Computed values

Task: estimate the ωB97X-D3(BJ) result for gaseous LaH(OEt)2⁺ (doublet, rearranged, cation of: diethoxohydridolanthanum).
Answer: shortest La-H distance 3.197 Å and shortest La-O distance 2.076 Å